Computed values

| crystal | space group | case | method | remark | Hall carrier density at 295 K from the absolute value of the average Hall coefficient [×10²² cm⁻³] | Hall mobility at 295 K normalized to a 1 nm mean free path [cm²/(V s)] |
|---|---|---|---|---|---|---|
| orthorhombic Pd3Be intermetallic | Cmcm | structure optimized with r2SCAN, axes chosen so that b > c > a | LAK + Boltzmann transport with a constant mean free path | the same calculation in r2SCAN missed its lab check | 3.66 | 1.43 |